| Formula | Symmetry | System | Theory | Remark | Result |
|---|---|---|---|---|---|
| amorphous InGaZnO4 of low density (5.24 g/cm³) | - | O atom (bonded to 2 Ga and 1 Zn; 2.72 Å from the defect) at interstitial H (charge +1; as a hydroxyl; nearest metals In at 2.4 Å, In at 2.6 Å, Ga at 2.9 Å, Ga at 3.0 Å and Zn at 3.2 Å) | LAK on r²SCAN geometries | such values missed their lab check; a learned potential made the glass | ¹⁷O quadrupole coupling C_Q (eQV_zz/h) 4.99 MHz |
| dissociation of an isolated RuH2(PF3)4 molecule into RuH(PF3)4 and H⁻ upon capture of a free electron | - | - | PBE0-D3(BJ)//ωB97X-D3(BJ) | not checked against measurements | thermochemical onset at 0 K 2.48 eV |
| O-vacancy defect near the interface of an amorphous SiO2 film on amorphous InGaZnO4 (model #2) | - | 2.3 Å into the amorphous InGaZnO4 from interface 1, total charge +1, reaction: H in the O vacancy → the vacancy + H on a nearby anion | r2SCAN | one path at one site in one model; may include a change elsewhere in the stack; not checked against measurements | forward activation energy 1.39 eV |
| baddeleyite-type hafnium dioxide | - | Si(Hf)-Vac(Hf), charge -3, spin 1/2, about C1 symmetry, nucleus: Hf with 7 O at 2.02 to 2.26 Å, 3.65 Å from the atom with the most spin | PBEsol on HSE06 geometries | - | spin density integrated over the atom's Voronoi cell -0.001 electrons |
| amorphous In-Ga-Zn oxide (In:Ga:Zn = 2:3:1) | - | In atom (neighbours O at 2.04, 2.06, 2.06, 2.13 and 2.64 Å; nearest metal Zn at 2.81 Å; 4.97 Å from the defect) at an O vacancy (charge +1; the missing O was bonded to 2 In and 1 Ga; nearest metals Ga at 1.8 Å, In at 2.5 Å, In at 2.5 Å, Zn at 2.9 Å and Ga at 3.0 Å) | LAK on r²SCAN geometries | not checked against measurements; a learned potential made the glass; it may ionize in a larger cell; the isotropic part lacks core polarization; this form is never the stable one in HSE06 | isotropic hyperfine constant A_iso of ¹¹⁵In 264 MHz; ¹¹⁵In hyperfine interaction along the principal axis of weakest coupling 259 MHz; second-strongest principal hyperfine coupling to the indium-115 nucleus 259 MHz; ¹¹⁵In A-tensor principal value (largest by absolute value) 275 MHz |
| β-Ga2O3 (C2/m) with Br on 2.78% of the O sites (1.6×10²¹ cm⁻³) | - | periodic array of neutral dopants, site beside 3 Ga (1 of them tetrahedral), at the undoped r2SCAN lattice, no spin-orbit coupling | r2SCAN | not checked against measurements; forms that distort the whole host were lower | rms electron–defect scattering matrix element of the dopant multiplied by supercell volume Ω, for q = 0.67 Å⁻¹ at 1.21 eV from the conduction band edge 55 eV Å³ |
| gas-phase dissociation acnac → CH3C(O)CHC(CH3)NCH2 + H | - | parent molecule: the neutral radical of the 4-methylamino-3-penten-2-onato ligand | B2GP-PLYP-D3(BJ)//ωB97X-D3(BJ) | not checked against measurements | BDE(0 K) 1.77 eV |
| interstitial hydrogen near the interface between amorphous Al2O3 and the underlying amorphous In3GaZn2O8 | - | on the a-Al2O3 side, 0.2 Å from interface 2, bonds: 1 O at charge +1, 1 Ga at charge -1 | HISS | one site in one model; one charge is only metastable; the H stays a proton, with its electrons on the stack's own atoms; the same calculation in HSE06 missed its lab check | thermodynamic transition level ε(+1/0) relative to the valence band maximum of amorphous In3GaZn2O8 5.38 eV |
| second intermediate in the aqueous cleavage of the V-O bond of VO(OH)2-OVO(OH)2 (a cluster model of V2O5) by HF with H3O⁺ | - | 3 further explicit waters, etchant at 1 mol/L, its parts already together, a path on which the metal first binds the new group; at this point: with the bond whole and a new group other than water on the metal | B3LYP-D4/C-PCM | - | V–O distance to the leaving group 2.069 Å; new-bond length d(V–F) 1.819 Å; angle between the newly bound group and the leaving group at the reaction center 156 degrees |
| CHCHCHC(CH)CHC adsorbed on the Ru(0001) surface | - | - | optB88-vdW//rev-vdW-DF2 | the same calculation in rev-vdW-DF2 missed its lab check | formation energy w.r.t. CH4(g) + H2(g) 6.21 eV |
| interstitial hydrogen near the interface between amorphous Hf0.5Zr0.5O2 and the underlying amorphous SiO2 | - | within amorphous Hf0.5Zr0.5O2, 4.5 Å off interface 1, attached to 1 O in charge state q = +2, to 1 Hf and 1 Zr in charge state q = -2 | TASK | one site in one model; its depth differs with its charge; the same calculation in HSE06 missed its lab check | thermodynamic transition level ε(+1/-1) relative to the valence band maximum of amorphous Hf0.5Zr0.5O2 3.42 eV |
| 4-atom Mo cluster on θ-TaN(0001) terminated by one monolayer of NH in the next N positions | - | best structure from the search, no reaction with the substrate | PBEsol | the same calculation in r2SCAN+rVV10 missed its lab check; rests on an intact structure that is metastable against reacting with the surface; an idealized termination | energy gain per atom on clustering of isolated adatoms (positive if clustering is favourable) 0.96 eV; adatom detachment energy (one atom, final state an isolated adatom) 1.63 eV; energy per metal atom referenced to the bulk phase of the metal 2.46 eV; cohesive energy per atom of the adsorbed cluster, including its bonding to the surface, vs. free atoms (positive = bound) 4.66 eV; energy cost of dividing into two surface-bound clusters with 2 and 2 atoms 2.91 eV |
| beta-silicon carbide | - | N(C)-Vac(Si), 3C polytype, charge 0, spin 3/2, about C3v symmetry, nucleus: Si with 4 C at 1.88 to 1.89 Å, 4.6 Å from the atom with the most spin, mean of 3 alike | DD-PBE0 on HSE06 geometries | a state with opposed spins is lower; not HSE06's ground state | spin density integrated over the atom's Voronoi cell 0.007 electrons |
| interstitial hydrogen in amorphous gallium zinc oxide (Ga:Zn = 5:1) | - | sample #2, 174 atoms | HISS + transition-state theory with r²SCAN prefactors | a learned potential made the glass; the activation energy is too high, to judge by measurements | activation energy of the defect diffusion coefficient, charge +1, 100–400 °C 0.98 eV; base-10 logarithm of the diffusivity prefactor D_0 in cm²/s in the +1 charge state, 100–400 °C -2.1 |
| gas-phase dissociative electron attachment e⁻ + Co(tmeda) → Co⁻ + tmeda | - | tmeda: tetramethylethylenediamine | ωB97M-V//ωB97X-D3(BJ) | not checked against measurements; a ground state's spin is unsure | thermochemical onset at 0 K 0.08 eV |
| monoclinic Al7BN8 | Cm, No. 8 | Mg(B), ordered alloy | DD-RSH-CAM | this method missed its lab check | transition level ε(0/1-) measured from the VBM 0.96 eV; transition level ε(0/1-) measured down from the CBM 4.95 eV |